Simulation summary

- Si₀.₅Ge₀.₅(100)(2×1) with two F per dimer (one on each atom), etch step H(g) → H (on the site's neighbour Ge), with the surface's Ge-Ge parted (the first reaction of H• near the Ge-Ge back bond of (*Ge)(*Si)(*SiF)GeF), near the site: one Ge that starts bonded to Si at 2.37, Ge at 2.43, Ge at 2.45 and Ge at 2.45 Å, 1.22 nm² cell: HSE06-D3(BJ)//r2SCAN+rVV10 (remark: its k-points omit Γ, so the gap may be too wide; one random arrangement of the alloy) calculated energy gap Eg of the thin slab with its surface states prior to the reaction 1.83 eV, E_HOMO (slab, before reaction, vs. vacuum) -7.37 eV, LUMO level of the slab before the etch step (E_vac = 0) -5.54 eV, calculated band gap of the thin slab with adsorbed products, including surface states 0.94 eV
- α-cristobalite SiO2(101) with 4.9 single silanols per nm², band of the symmetric C-H stretch of CH3 bonded to Si (3 modes per cell) at the reacting site before the step O-SiMe3* + HfCl4 → O-HfCl3* + SiMe3Cl (earlier: SiMe3(NMe2) binds at O-H and loses NMe2 as HNMe2), 1.6 nm² cell: GGA-PBEsol (remark: not checked against measurements) IR band intensity per simulation cell (electric field along the surface normal) 1.6 km/mol
- AlN, B_Al-V_N complex, charge +2, spin 1/2, about Cs symmetry, nucleus: Al with 3 N at 1.82 to 1.83 Å, 3.45 Å from the atom with the most spin: HSE (remark: the isotropic part lacks core polarization) principal ²⁷Al hyperfine coupling of smallest magnitude -1.91 MHz, aluminum-27 A-tensor principal value ranked second by magnitude -2.07 MHz, ²⁷Al principal hyperfine constant Aii (largest in magnitude) 18.7 MHz
- a 6-layer stack of WS2 in AbA CaC AbA BcB AbA BcB stacking, sites lettered from the bottom, anions in capitals: r2SCAN+rVV10 (remark: not checked against measurements) V_2 − V_1 (mean electrostatic potential at each layer's atoms, layers numbered from the bottom) 60.2 mV, charge transfer (CT) in electrons from lower layer 1 to upper layer 2 -1.72 ×10¹² cm⁻², V_3 − V_2 (mean electrostatic potential at each layer's atoms, layers numbered from the bottom) -54.4 mV, charge transfer (CT) in electrons from lower layer 2 to upper layer 3 1.71 ×10¹² cm⁻², V_4 − V_3 (mean electrostatic potential at each layer's atoms, layers numbered from the bottom) -54.6 mV, charge transfer (CT) in electrons from lower layer 3 to upper layer 4 1.71 ×10¹² cm⁻²
- monoclinic HfO₂, Nb_Hf-S_O complex, charge -1, spin 1, on the O site with 3 Hf at a mean 2.08 Å, about C1 symmetry, nucleus: O with 2 Hf at 2.02 to 2.05 Å and 1 Nb at 2.16 Å, 2.16 Å from the atom with the most spin: PBEsol on HSE06 geometries isotropic ¹⁷O hyperfine constant A_iso 2.04 MHz, A_dip(¹⁷O) (A∥ = A_iso + 2A_dip) -1.38 MHz, spin density integrated over the atom's Voronoi cell 0.061 electrons
- β-ZrF4(-111), reaction Zr* + 4 F* + 4 Si(CH3)3(OCH3)(g) → Zr vacancy + Zr(OCH3)4(g) + 4 SiF(CH3)3(g) at a top Zr atom (originally bonded to 6 F), 1.80 nm² cell: RPBE//r2SCAN+rVV10 (remark: r2SCAN+rVV10 missed its lab check on which materials etch) net reaction energy per atom removed 0.19 eV
- bare Nb(110), ordered monolayer of the thiol C4H10S (R-SH → RS* + ½ H2, R = butyl), 4.34 molecules per nm², 1 per cell: r2SCAN+rVV10 on rev-vdW-DF2 geometries (remark: this kind of calculation missed its lab check; such changes were mostly too negative) ΔΦ -2.28 eV
- CuAu-type InGaAs₂, S_As-V_In complex, In and Ga in alternate (001) planes (the real alloy is mostly random), charge -2, Cs symmetry, local vibrational mode: the only one: r²SCAN (remark: may lie within the host's longitudinal optical band) KE(defect S)/KE(mode) 0.72, mode KE fraction on one Ga at 2.41 Å from defect S (higher of 2 values) 0.05, squared amplitude of the normalised mass-weighted eigenvector on a Ga atom 2.41 Å from the defect S, smaller of 2 such values 0.05, fraction of the mode's kinetic energy on one In atom 2.58 Å from the defect S atom 0.04, angle between the c axis and the displacement of the defect S atom 32 degrees
- non-crystalline In-Zn oxide of metal composition In:Zn = 1:5, O atom (neighbours Zn at 1.89 Å (which has 4 O), Zn at 1.97 Å (4 O), Zn at 1.98 Å (4 O), Zn at 2.05 Å (4 O)), sample 5, generated by quenching, no defect introduced: r2SCAN ΔSCF (remark: not checked against measurements; a learned potential made the glass) ΔEB(O 1s) with respect to the pristine-film O average 0.14 eV
- the gas-phase abstraction Nb(CH3O)5 + CH3 → Nb(CH3O)4(HCHO) + CH4: ωB97X-D3(BJ) distance between the C and H atoms of the reacting bond in the first reactant 1.10 Å, MBO(C–H) for the reacting bond in the first reactant 0.96, q(Nb) (Hirshfeld, reactant 1) 1.00 e, net atomic charge on the first reactant's reaction-site C from Hirshfeld population analysis -0.03 e
- B1 MgO with 8 substitutional Zn on the Mg sublattice per 16-formula-unit supercell, constant-strain, single-domain values at 0 K for one stress-free quasirandom P1 structure, pseudocubic axes ordered a ≤ b ≤ c: DFT-LDA (remark: not checked against measurements; r2SCAN+rVV10 misses the rise in permittivity seen in real (Be,Mg)O films) large-signal εr (E ∥ b, ±1 MV/cm) 15.1, P_ind along b at 1 MV/cm 1.25 μC cm⁻², volumetric capacitive energy density at 1 MV cm⁻¹ along b 0.63 J/cm³
- a free-standing (100) film of 8 cation layers cut from tetragonal (P42/nmc) Hf0.5Zr0.5O2, indexed on a 3.6 × 3.6 × 5.2 Å cell, Hf and Zr in alternate planes, with 1 H2O taken up on each face per 37 Å² cell: r2SCAN+rVV10 (remark: not checked against measurements; it may have no barrier to the lower form; sensitive to the arrangement of H; only metastable) absolute electrostatic potential energy difference between the vacuum regions on either side of the slab 0.00 eV
- hydroxylated anatase TiO2(001), with 4.7 terminal OH per nm², C atom (in C6H16N, which has no bond to the surface; bonded to 2 H, N and C; one of 3 alike) of reacted NEt3 (turned into C6H16N (with H from the slab, with no bond to the surface)), coverage 0.78 per nm²: HSE06 ΔSCF on r2SCAN+rVV10 geometries (remark: the real surface's full reconstruction is left out; other products may be lower) EB(C 1s) (adsorbate-free surface E_vac = 0, calibrated to one experimental line) 292.38 eV
- La₂Si₂O₇ (amorphous), reaction La-O + H2 → La-H + H-O of one molecule with one La-O bond, one typical site with d(La–O) = 2.53 Å, CN(attacked La) = 8 O, CN(leaving O) = 4 La, ∠La–O–La = 93°, 103° and 111° to this bond: PBE0-D3(BJ) on r2SCAN+rVV10 geometries (remark: barely checked against measurements; a learned potential made the glass; other bonds change too; probably about 0.2 eV too low, to judge by coupled cluster on molecules; the search is unsure in glasses with a metal; counted from a lower form of the glass) energy of the transition state with respect to the separated reactants (free molecule and glass) 2.02 eV
- splitting of surface-bound Si₂Cl₆ into surface-bound SiCl₂SiCl₃ and Cl on the Co/Si-terminated (100) face of CoSi already carrying 13.7 adsorbed silicon atoms per square nanometer, surface cell area 1.17 nm²: r2SCAN+rVV10//rev-vdW-DF2 (remark: the same calculation in rev-vdW-DF2 missed its lab check on clean surfaces' barriers; the slab's lower magnetic state isn't used) ETS − EIS, with the adsorbed reactant as initial state 0.48 eV, transition-state energy relative to the gas-phase reactant -0.15 eV
- a C vacancy near the interface of nitrided SiO2 on the polar faces of 4H-SiC, 0.8 Å into the 4H-SiC from interface 2, the C face, (000-1), of 4H-SiC against nitrided SiO2, at a site bonded to 1 O + 3 Si: TASK (remark: one site in one model; the defect moves or rebonds away from this site; the same calculation in HSE06 missed its lab check) effective Hubbard correlation energy U of the defect at charge +1 -0.14 eV
- Ru [No. 194], vanadium atoms randomly occupying ruthenium lattice sites, 12.0 for every 100 atomic sites of the perfect crystal: r2SCAN on PBEsol geometries rough proportion of the projected density of states (PDOS) at the Fermi energy due to ruthenium 85 %, rough proportion of the projected density of states (PDOS) at the Fermi energy due to vanadium 15 %
- HfCl₄···PH₃ precursor complex on the gas-phase protolysis pathway to Hf(PH₂)Cl₃ + HCl, singlet spin state: PBE0-D3(BJ)//ωB97X-D3(BJ) (remark: not checked against measurements) H(298 K) − ΣH(free reactants, 298 K) -45.6 kJ/mol
- SiO₂ on the (110) surface of Si₀.₇₅Ge₀.₂₅ constrained in plane to the silicon lattice, Si atom (bonded to 1 O at 1.64 Å, 1 N at 1.82 Å and 2 Si at 2.43 to 2.47 Å; bonded to the added N; 0.8 Å into the Si0.75Ge0.25 from the interface) at a Si dangling bond (backed by three Si, a centre of the Pb family) with N in place of the Si (charge 0; 1.2 Å into the Si0.75Ge0.25 from the interface) in a stack: HSE06 ΔSCF (remark: atoms' shifts narrowly missed their lab check; one small model of the interface; the frozen core made Si's shifts 12% too large in test molecules) Si 2p XPS chemical shift relative to the average binding energy inside defect-free Si₀.₇₅Ge₀.₂₅ 1.89 eV
- the reaction H2* → 2 H* on Al-terminated γ-TiAl(110) precovered with 13.9 N per nm², 1.37 nm² cell: optB88-vdW//rev-vdW-DF2 (remark: the same calculation in rev-vdW-DF2 missed its lab check on clean surfaces' barriers; the surface itself rearranges; the layer rearranges into a lower form than its reference; an adsorbed state may be short-lived; the layer has a lower arrangement that the search missed; counts from the reactant's rearranged layer; the top may be too high, as its layer is in a higher form than the reactant's; may include a further rebuilding of the surface; a lower path may have been missed) ETS − EIS, with the adsorbed reactant as initial state 0.55 eV
- 4H-SiC [No. 186], Cl_C-V_C complex, 4H polytype, charge +2, C1 symmetry, atom: the defect's Cl, with 4 Si as neighbours: r²SCAN largest principal self-force constant with all other atoms frozen 12.0 eV/Å², on-site IFC (intermediate axis, other atoms fixed) 11.8 eV/Å², on-site force constant along the softest direction (all other atoms fixed) 9.15 eV/Å²
- Si(100)-(2×1), with one H on each dimer atom, etch step (*Si)2(*SiH)SiH + H2O2(g) → (*Si)(*SiH)SiH(OH) + *Si(OH) (H2O2 breaking the Si-Si back bond; biaxially strained by -2%), 1.14 nm² cell: HSE06-D3(BJ)//r2SCAN+rVV10 (remark: not checked against measurements) E(product) − E(separated reactants) -3.83 eV
- MoO₂Br₂ on CH₃-covered, Si-terminated Mo₃Si(110) (CH₃ coverage 7.4 nm⁻²), surface cell area 1.35 nm²: optB88-vdW//rev-vdW-DF2 (remark: the same calculation in rev-vdW-DF2 missed its lab check on clean surfaces; the surface itself rearranges; the layer rearranges into a higher form than its reference, and a lower one may exist; the layer has a lower arrangement that the search missed) adsorption energy E_ads (negative = bound) -0.29 eV
- the gas-phase oxidative addition IrCl(CO)3 + CH3OH → IrH(CH3O)Cl(CO)3: ωB97M-V//ωB97X-D3(BJ) (remark: this method missed its lab check on activation energies) activation enthalpy at 298 K relative to the separated reactants on the singlet surface 164.2 kJ/mol